Simulation summary

When the gas-phase dissociation ScMe2⁻ → ScMe⁻ + CH3 is calculated with ωB97M-V//ωB97X-D3(BJ) (remark: not checked against measurements), the fragmentation energy at 0 K is 2.70 eV.